First-principles data

| formula | symmetry | case | functional | remark | result | experiment |
|---|---|---|---|---|---|---|
| MnSe | Cmc21 | +2% uniaxial strain along [010], other dimensions held | PBEsol | - | largest on-site spin moment 3.950 μ_B; E_strained − E_unstrained 1.187 meV atom⁻¹; longitudinal stress in uniaxial tension (+) or compression (−) 1.169 GPa | - |
| NiSnO₂Cl₂ | - | sheet, +0.75% uniaxial strain along a shortest lattice vector | PBE+U | - | largest on-site spin moment 1.733 μ_B | - |
| rhombohedral lanthanum manganite | #167 | - | r2SCAN | - | largest on-site spin moment 3.392 μ_B | LaMnO3 (orthorhombic, Pnma): ordered moment 3.7 μB (for Mn, 4.2 K) |
| hexagonal Mn₂Zn₂Ga₂O₇ | #194 | - | r2SCAN | - | largest on-site spin moment 4.460 μ_B | - |
| trigonal Li₂CoO₂F | #164 | - | r2SCAN | - | largest on-site spin moment 0.000 μ_B | - |
| SrCaMn2O6 | P4/mmm | - | PBE | not the ground state | largest on-site spin moment 2.874 μ_B | - |
| hexagonal VReS₂Se₂ | #187 | - | r2SCAN | - | largest on-site spin moment 0.972 μ_B | - |
| orthorhombic BaTlVO₄ | #62 | - | r2SCAN | - | largest on-site spin moment 0.000 μ_B | - |
| monoclinic Mn₂VMoO₈ | #12 | - | r2SCAN | - | largest on-site spin moment 4.240 μ_B | - |
| orthorhombic VNbO₄ | #65 | spins ferromagnetic | HSE03 | - | largest on-site spin moment 1.475 μ_B | - |
| monoclinic LiV₇O₁₂ | #12 | - | PBE+U | - | largest on-site spin moment 1.900 μ_B | - |
| Mn3HgSTe3 | P3m1 | on the lattice of Mg3HgSTe3 | PBEsol | - | largest on-site spin moment 4.416 μ_B | - |
| VSeTe | - | sheet, +0.5% biaxial strain in its plane | PBE | - | largest on-site spin moment 1.073 μ_B; E_strained − E_unstrained 0.436 meV atom⁻¹; mean normal membrane stress (tension positive) 0.456 N/m | - |
| CoZnO2 | P3m1 | spins ferromagnetic | r2SCAN | - | largest on-site spin moment 2.541 μ_B | - |
| orthorhombic SrV₂Ru₂O₉ | #36 | - | PBE+U | - | largest on-site spin moment 0.170 μ_B | - |
| orthorhombic RbMnInF₆ | #74 | - | r2SCAN | - | largest on-site spin moment 4.610 μ_B | - |